Simulation summary

1. amorphous SiO2 with 4.1 OH per nm², reaction O-H* + Ru(EtCp)(NC4H4) → O-Ru(EtCp)* + pyrrole (Ru(EtCp)(NC4H4) = (ethylcyclopentadienyl)(pyrrolyl)ruthenium) at a full inhibitor layer of acetic acid (bound by AcOH + OH* → C2H3O2* + H2O; 3.4 per nm²), less one molecule per cell,, 1.45 nm² cell, gas at 10 Pa: transition-state theory on rev-vdW-DF2//r²SCAN+rVV10 (remark: not checked against measurements; one patch of a glass that a learned potential made; the slab has a lower form; with estimated vibrations) log10 of the net turnover frequency in s⁻¹ at 150 °C, neglecting competing reactions -7.0, log10 of the net turnover frequency in s⁻¹ at 250 °C, neglecting competing reactions -6.1, log10 of the net turnover frequency in s⁻¹ at 350 °C, neglecting competing reactions -5.4